DFT results

Compound & Space group & Case & Functional & ΔV on adding one Be atom [Å^3] & M$_{tot}$(host cell + one Be atom) − M$_{tot}$(host cell) [Bohr magnetons] \\
\hline
NaGaO2 & Pbca & interstitial Be & r2SCAN & 10.6 & 0.00 \\